First-principles data

LAK gives InGa2Sb2P (Cmc21) (remark: doubtful: it includes the strain energy of another functional's geometry) an enthalpy of mixing ΔH_mix from the Cmc21 end members InGa2P3 and InGa2Sb3 of 56.84 meV per atom.